the reaction Si2H6* → SiH3SiH2* + H* on Si-terminated tetragonal MoSi2(112) precovered with 7.3 O per nm², 1.24 nm² cell by r²SCAN+rVV10//rev-vdW-DF2 (remark: not checked against measurements; the surface itself rearranges; the layer rearranges into a lower form than its reference; the layer has a lower arrangement that the search missed; may include a further rebuilding of the surface) -> reaction energy for separately adsorbed reactants and products -0.93 eV
elemental silicon (Si), Al on a lattice site (Al(Si)), [defect] = 1×10²⁰ cm⁻³, q = -1, ignoring scattering from mobile carriers by HSE06 (partly with r²SCAN force constants) + T-matrix and Boltzmann transport (remark: the same calculation in r2SCAN missed its lab check on dopants that give free carriers) -> LTC at 300 K with a 20 nm boundary MFP 16.3 W/m·K, LTC at 300 K with a 100 nm boundary MFP 37.7 W/m·K, LTC at 300 K with a 1000 nm boundary MFP 74.1 W/m·K
non-crystalline SiO2 carrying 4.1 Si-CH3 moieties per nm², etch step (*O)3Si(CH3) + HF(g) + HF(g) → (*O)2SiF(CH3) + *OH + HF(g) (HF breaking the Si-O back bond, with a second HF as the proton's relay), Si site with initial Si-O bond lengths of 1.61, 1.64 and 1.66 Å and Si-C of 1.84 Å, cleavage of the 1.66 Å bond, 1.45 nm² surface cell by rev-vdW-DF2//r²SCAN+rVV10 (remark: not checked against measurements; a better way to the gas may need less; may include the release of crowding strain; one patch of a glass that a learned potential made; one site of one small amorphous model) -> desorption energy of the gas-phase product 0.33 eV
bare Mo(110), reaction [C2H5O]* + Hf(NMe2)4 → NMe2* + [C2H5O]Hf(NMe2)3 (Hf(NMe2)4 = tetrakis(dimethylamido)hafnium) at a full inhibitor layer of ethanol (bound by EtOH → C2H5O* + ½ H2; 5.9 per nm²), less one molecule per cell,, 1.54 nm² cell by r²SCAN+rVV10 (remark: not checked against measurements; the reference layer relaxed to a lower form; the top may be a constrained point on the way into the layer) -> TS energy relative to separated reactants 1.77 eV